{"compound": "L12 Mn3Ir", "space_group": "Pm-3m", "method": "RPBE", "E_f [eV per atom]": -0.23}